First-principles data

compound & system & method & remark & areal density of Hf(film)–W(electrode) contacts [per nm²] & minimum Hf(film)–W(electrode) interatomic distance d$_{min}$ [Å] & average Hf(film)–W(electrode) contact distance [Å] \\
\hline
a shorted capacitor of polar (Pca21) Hf0.5Zr0.5O2 (001) between W(110) electrodes & 8 cation planes thick, ordered alloy, bcc W strained to fit the film, abrupt single-domain model, polarization counted from cubic fluorite, with 1/2 O removed for each outermost cation at its top interface, polarized away from the top interface, at the interface that the polarization points toward & r²SCAN+rVV10 & not checked against measurements & 15.1 & 2.84 & 3.30 \\